Calculated properties

* gas-to-solid reaction forming one TiSi₂(s) from TiF₄(g) and 4 SiH₂Cl₂(g), with 2 SiF₂(g) and 8 HCl(g) as by-products: CCSD(T) with measured sublimation enthalpies and rev-vdW-DF2's formation energy of the solid reaction enthalpy at 298 K 6.92 eV
* amorphous ternary oxide containing indium and zinc in a mole ratio of 5 to 1, O atom (bonded to 3 In and 1 Zn; to 2 In and 1 Zn without the defect; 3.94 Å from the defect) at interstitial H (charge -1; as H on metal; nearest metals In at 1.9 Å, In at 2.0 Å, In at 2.9 Å, Zn at 3.1 Å and Zn at 3.4 Å): r²SCAN (remark: not checked against measurements; a learned potential made the glass; usually not the lowest form at this charge; without the cell's charged background, about 0.2 eV higher per unit of positive charge; with the core hole its sign may differ) initial-state O 1s binding-energy shift (relative to its element's mean in the defect-free film) 0.19 eV, initial-state O 1s binding-energy shift (relative to the same atom without the defect) 0.22 eV
* monoclinic HfO₂ in P2₁/c, #14, scandium–silicon complex (Sc_Hf–Si_Hf), charge 0, spin 1/2, about C1 symmetry, nucleus: O with 1 O at 2.10 Å and 3 Hf at 2.10 to 2.16 Å, 2.1 Å from the atom with the most spin: r²SCAN on HSE06 geometries (remark: a lower, rearranged state exists; in a test radical the isotropic part was over 25% off the all-electron value) isotropic ¹⁷O hyperfine coupling a -97.6 MHz, axial ¹⁷O hyperfine coupling b (A∥ = a + 2b) -73.6 MHz
* clean (110) surface of AlAs, neutral N atom on As's site, 1.36 nm² surface cell: rev-vdW-DF2//r²SCAN+rVV10 (remark: r2SCAN+rVV10 missed its lab check) segregation energy from the sixth atomic layer to the top atomic layer (negative if favourable) -0.35 eV, segregation energy from the sixth atomic layer to the second atomic layer (negative if favourable) -0.34 eV, segregation energy from the sixth atomic layer to the third atomic layer (negative if favourable) 0.10 eV, segregation energy from the sixth atomic layer to the fourth atomic layer (negative if favourable) -0.05 eV
* α-cristobalite SiO₂(101) surface with 4.9 Cl atoms per nm², surface Cl atom (bonded to O of the adsorbate; 0.6 Å above the adsorbate-free surface's top heavy atom) beside reacted O3 (turned into ClO3 (with Cl from the slab, on Si)), adsorbed at an areal density of 0.61/nm²: PBEsol ΔSCF on r²SCAN+rVV10 geometries (remark: its lab check passed, but had no case like this; other products may be lower; less sure, as electrons probably drifted into a level that the hole pulls down) core-level Cl 2p3/2 binding energy (from the vacuum level of the adsorbate-free surface, calibrated to one measured line) 205.61 eV
* indium aluminum phosphide InAl₃P₄ in P4̄3m, #215, palladium-on-aluminum substitution (Pd_Al), ordered alloy: r²SCAN with HSE06 band edges lowest stable charge -2 e
* the reaction MoF5* + SiI3* → MoF4* + SiFI3* on Si-terminated hexagonal MoSi2(10-11): harmonic transition-state theory on r²SCAN+rVV10//rev-vdW-DF2 (remark: the same calculation in rev-vdW-DF2 missed its lab check on barriers; the surface itself rearranges; an adsorbate has partly split; the path's real top is probably higher; only an estimate, as no saddle converged) log10 of the forward rate constant in s⁻¹ (200 °C, per site at unit coverages) -11.2, log10 of the forward rate constant in s⁻¹ (300 °C, per site at unit coverages) -6.8, log10 of the forward rate constant in s⁻¹ (400 °C, per site at unit coverages) -3.7
* tetragonal GeO₂, nitrogen-on-oxygen substitution (N_O), N↑ − N↓ equivalent to 0 μB at q = +5 and 1 μB at q = +4, higher-lying local minimum at q = +4: HISS (remark: it has rearranged away from the named sites; the same atoms are lower as another defect; an unsure charge correction) mass-weighted displacement ΔQ between the charge states (+5/+4) 2.74 amu^½ Å, largest displacement of an atom between the charge states (+5/+4) 0.28 Å
* SiO₂ on (110) silicon, O atom (bonded to 1 Si at 1.60 Å and 1 Sb at 1.94 Å with an angle of 149°; bonded to the added Sb; 1.9 Å into the amorphous SiO2 from the interface) at a Si dangling bond (backed by two O and one Si) with Sb in place of the Si (charge 0; 1.7 Å into the amorphous SiO2 from the interface) in a stack: HSE06 (remark: one small model of the interface) intrinsic-atomic-orbital (IAO) charge of O (ground state) -0.93 e
* reaction [Si(C₃H₂O₄)(OH)₄]²⁻ + C₃H₄O₄ ⇌ [Si(C₃H₂O₄)₂(OH)₂]²⁻ + 2 H₂O in aqueous solution, ligand, in any protonation state: malonate: ωB97M-V/SMD//B3LYP-D4 with no outer waters (remark: not checked against measurements, and ωB97M-V/SMD's mean absolute error on binding constants is 9.3 log units) log10 of the equilibrium constant at 25 °C 6.6, standard Gibbs energy of reaction at 25 °C -37.8 kJ/mol
* missing Se atom near the interface between an amorphous Al₂O₃ overlayer and monolayer WSe₂, in monolayer WSe₂, 1.5 Å from interface 2, coordinated by 3 W: r²SCAN+rVV10 (remark: one site in one model; one charge is only metastable; not converged with the cell's size; the same calculation in HSE06 missed its lab check) transition level above valence band of monolayer WSe2 (-1/-2) 1.53 eV
* regular N site near the Si₃N₄/Si(001) interface, 0.1 Å into the Si from interface 1, total charge +1, reaction: H in a bond of the channel → H on the interface's N: HSE06 (remark: one path at one site in one model; the products have a lower arrangement; not checked against measurements) reverse barrier 1.30 eV, reaction energy (final less initial state) -0.18 eV